rev-vdW-DF2 predicts that *Mo(NH₂)(OH) → *Mo(H₂O)(NH) on β-Mo₂N(001) (Mo/N termination) has a N–H distance in the transition state, breaking bond of 1.43 angstrom, a H-O separation at the saddle point for the nascent bond of 1.16 angstrom, an abs(ν_imag) at the TS, rigid slab of 1005 cm-1, a net charge on the adsorbate at the saddle point (Bader partitioning) of -0.24 e and a ΔE_ZPE‡ for the forward reaction of -0.15 eV.

rev-vdW-DF2 gives CH₃NH₂* → CH₃NH* + H* on Mo(111) a N–H distance in the transition state, breaking bond of 1.38 angstrom, an abs(ν_imag) at the TS, rigid slab of 1261 cm-1, a net charge on the adsorbate at the saddle point (Bader partitioning) of -0.38 e and a ΔE_ZPE‡ for the forward reaction of -0.20 eV.

rev-vdW-DF2 predicts that (CH₃)₃CNH₂* → (CH₃)₃CNH* + H* on N/Ti-terminated TiN(100) has a N–H distance in the transition state, breaking bond of 1.52 angstrom, an abs(ν_imag) at the TS, rigid slab of 476 cm-1, a net charge on the adsorbate at the saddle point (Bader partitioning) of -0.15 e and a ΔE_ZPE‡ for the forward reaction of -0.18 eV.

rev-vdW-DF2 gives the reaction Ta((CH3)3CN)(N(CH3)2)3(NH2)* → Ta((CH3)3CN)(HN(CH3)2)(N(CH3)2)2(NH)* on N-terminated ε-TaN(10-11) a N–H distance in the transition state, breaking bond of 1.38 angstrom, a N-H separation at the saddle point for the nascent bond of 1.34 angstrom, an abs(ν_imag) at the TS, rigid slab of 1430 cm-1, a net charge on the adsorbate at the saddle point (Bader partitioning) of -0.71 e and a ΔE_ZPE‡ for the forward reaction of -0.11 eV.